| crystal | space group | theory | calculated difference between the direct and fundamental G0W0 band gaps without excitonic effects [eV] |
|---|---|---|---|
| CaMo5O8 | P21/c | G₀W₀@r2SCAN | 0.00 |
| monoclinic Sc2GeTe4 | P2/m | G₀W₀@r2SCAN | 0.00 |
| orthorhombic In2AlN3 | Cmc21 | G₀W₀@r2SCAN | 0.00 |
| Föppl-structure lithium peroxide | - | G₀W₀@r2SCAN | 0.00 |
| rhombohedral Te4O9 | R-3 | G₀W₀@r2SCAN | 0.16 |
| Al4CO4 | Cmc21 | G₀W₀@r2SCAN | 0.16 |
| LiMgAs | F-43m | G₀W₀@r2SCAN | 0.50 |
| monoclinic Al5As3S3 | Cm | G₀W₀@r2SCAN | 0.00 |
| perite (PbBiO2Cl) | - | G₀W₀@r2SCAN | 0.02 |
| LuPtF7 | P21/c | G₀W₀@r2SCAN | 0.00 |
| mullite-type Bi2Al4O9 | - | G₀W₀@r2SCAN | 0.00 |
| Mg2ZnS3 | Cmc21 | G₀W₀@r2SCAN | 0.00 |
| Mg2Ge3O8 | P4332 | G₀W₀@r2SCAN | 0.03 |
| monoclinic Ba2ZnO3 | C2/c | G₀W₀@r2SCAN | 0.00 |
| monoclinic Ca2AuTaO6 | P21/m | G₀W₀@r2SCAN | 0.13 |
| TeSO5 | P-1 | G₀W₀@r2SCAN | 0.02 |
| monoclinic diboron trisulfide | P21/c | G₀W₀@r2SCAN | 0.46 |
| YAlN2 | Pmc21 | G₀W₀@r2SCAN | 0.66 |